Computed values

Q: What does r2SCAN give for Co₄WNb₅ [P4/mmm, No. 123]?
A: The theoretical Eg is 0.00 eV.

Q: What does MACE-MPA-0 (machine-learned potential) give for In₂AgCuBa₄O₈ [I4/mmm, No. 139] (remark: without LO-TO splitting)?
A: The highest-frequency Γ mode without LO–TO splitting is 674 cm^-1.

Task: estimate the HSE06+D3(BJ) result for VClBr₃ [Pmn2₁, No. 31] (external pressure of 2 GPa).
Answer: largest atomic spin magnetic moment 1.052 Bohr magnetons

Task: estimate the r2SCAN result for KCNS [Pbcm] (remark: doubtful).
Answer: hole effective mass (harmonic mean over directions) 1.481 m₀

Task: estimate the SevenNet-l3i5 (machine-learned potential) result for Sr₂Ba₂Sb₂O [I4/mmm, No. 139].
Answer: E_f -1.61 eV/atom

Measurements on Se (rhombohedral, R-3) at ambient pressure find a = 11.36, c = 4.43 Å.
Q: What does HSE06+D3 give for rhombohedral Se [R3̄, No. 148] (external pressure of 1.5 GPa) (remark: doubtful: two programs disagree under rev-vdW-DF2)?
A: The lattice constant a is 11.07 Å, the mean distance to the closest neighbouring atom is 2.347 Å, the shortest Se–neighbor distance in the first coordination shell is 2.347 Å and the maximum first-shell Se–neighbour separation r_max is 2.347 Å.

Task: estimate the PBEsol result for Mo3Co3Cu [R3m] (at 4 GPa).
Answer: theoretical Eg 0.00 eV

Q: What does PET-OMat-S (machine-learned potential) give for AlNi₂Ti₃ [P4/mmm, No. 123]?
A: The C44 is 63.96 GPa, the Voigt-Reuss-Hill Poisson ratio ν_VRH is 0.349, the longitudinal acoustic velocity (polycrystalline average) is 5.804 km/s, the vt (polycrystal) is 2.792 km/s and the Debye temperature (elastic) is 383.4 K.